Computed values

Compound, Symmetry, System, Method, Remark, Result
Si, Fd-3m, "interstitial tungsten atom at a pure-edge Lomer dislocation, Burgers vector 1/2⟨110⟩, line along ⟨110⟩, glide plane (001), core structure: 5/7 ring, one defect per 15.4 Å of line", HSE06 on r²SCAN geometries, the same calculation in r2SCAN missed its lab check; the crystal between the cell's cores is strongly sheared, binding energy to the dislocation in charge state 0 (positive = attractive) 1.20 eV
Ru, P63/mmc, "Ni substituting for Ru at the basal ⟨a⟩ edge dislocation, b = 1/3⟨11-20⟩, line direction ⟨1-100⟩, slip plane (0001), one defect per 9.3 Å of dislocation line", RPBE on PBEsol geometries, the same calculation in r2SCAN missed its lab check in other metals, dislocation binding energy E_b (E_b > 0 means attraction) 0.78 eV
Ge, Fd-3m, "Pt on Ge's site at the perfect screw dislocation, Burgers vector 1/2⟨110⟩, line along ⟨110⟩, core structure: glide set, reconstructed with a double period, one defect per 16.1 Å of line", r2SCAN, this method missed its lab check in Si, binding energy to the dislocation (positive = attractive) at a Fermi level 0.05 eV above the VBM 1.24 eV; binding energy to the dislocation (positive = attractive) at a Fermi level 0.15 eV above the VBM 1.24 eV
SiC, F-43m, "vacant Si site at the Si-core Lomer edge dislocation, Burgers vector 1/2⟨110⟩, line along ⟨110⟩, glide plane (001), core structure: 5/7 ring, one defect per 12.3 Å of line", dielectric-dependent r²SCAN hybrid on r²SCAN geometries, the same calculation in r2SCAN missed its lab check in Si; the crystal between the cell's cores is strongly sheared; a neighbour fills the vacancy at the core or in the bulk, "binding energy to the dislocation (positive = attractive) for a mid-gap Fermi level, charge state +1 at the core and +2 in the bulk 3.22 eV"
GaN, P63mc, "Ga vacancy at the threading edge (a-type) dislocation, Burgers vector 1/3⟨11-20⟩, line along [0001], glide plane (1-100), core structure: 5/7 ring, one defect per 10.4 Å of line", r2SCAN, this method missed its lab check in Si, binding energy to the dislocation (positive = attractive) at a Fermi level 1.14 eV above the VBM 5.29 eV; binding energy to the dislocation (positive = attractive) at a Fermi level 1.99 eV above the VBM 3.64 eV
Mo, Im-3m, "chlorine interstitial at a 71° mixed dislocation with Burgers vector b = 1/2⟨111⟩, 1/2⟨111⟩(110) slip system, dislocation line along ⟨111⟩, one defect every 8.1 Å along the dislocation", r²SCAN on PBEsol geometries, this method missed its lab check in other metals, dislocation binding energy E_b (E_b > 0 means attraction) 5.00 eV
GaAs (gallium arsenide), F-43m, "Si_As at the As core of the 30° Shockley partial dislocation, Burgers vector 1/6⟨112⟩, line along ⟨110⟩, glide plane (111), core structure: glide set, with its core atoms paired along the line, one defect per 16.0 Å of line", HSE06 on r²SCAN geometries, "the same calculation in r2SCAN missed its lab check in Si; includes the potential of a charged line, which depends on the cell", binding energy to the dislocation (positive = attractive) at a Fermi level 0.12 eV above the VBM 0.64 eV; binding energy to the dislocation (positive = attractive) at a Fermi level 0.93 eV above the VBM 0.64 eV